DFT-r2SCAN predicts that Gd2HfO5 (space group Pnma) has an electron effective mass of 0.61 m_e.
r²SCAN+rVV10 gives C6H3N2SBr (space group P-1) a distance to the next valence band of 0.13 eV.
DFT-r2SCAN predicts that BaPdPtIn5 (space group Imm2) has a width of hyperbolic range of 0.00 eV and a mean interband ε2 from 800 to 2500 nm of 42.
r²SCAN+rVV10 gives InSnSe2 (space group R-3m) a field gradient Vzz (In) of 0.08 ×10²¹ V/m², a field gradient's asymmetry (In) of 0.00, a quadrupole coupling size (In) of 1.54 MHz, a highest NQR line (In) of 0.256 MHz, a field gradient Vzz (Se) of 1.07 ×10²¹ V/m² and a field gradient's asymmetry (Se) of 0.00.
DFT-r2SCAN gives Zn4P6N12S (space group I-43m) a bulk over shear modulus of 1.89, a longitudinal sound speed of 8.46 km/s, a transverse sound speed of 4.71 km/s, a mean sound speed of 5.25 km/s, a Debye temperature of 685 K and a minimum lattice thermal conductivity of 1.9 W/(m K).
r²SCAN+rVV10 predicts that Ra2MgSb2 (space group Ibam) has a field gradient Vzz (Sb) of -4.58 ×10²¹ V/m², a field gradient's asymmetry (Sb) of 0.81, a quadrupole coupling size (Sb) of 60.1 MHz and a highest NQR line (Sb) of 16.4 MHz.
DFT-r2SCAN predicts that RbNbB2O6 (space group Pmn2_1) has a field gradient Vzz (Rb) of 2.11 ×10²¹ V/m², a field gradient's asymmetry (Rb) of 0.07, a quadrupole coupling size (Rb) of 6.82 MHz, a highest NQR line (Rb) of 3.41 MHz, a field gradient Vzz (Nb) of -2.21 ×10²¹ V/m² and a field gradient's asymmetry (Nb) of 0.68.
DFT-r2SCAN predicts that CaPt8P2 (space group C2/m) (remark: metallic, and in good metals electrons carry most of the heat) has a bulk over shear modulus of 3.53, a longitudinal sound speed of 4.17 km/s, a transverse sound speed of 1.89 km/s, a mean sound speed of 2.13 km/s, a Debye temperature of 251 K and a minimum lattice thermal conductivity of 0.69 W/(m K).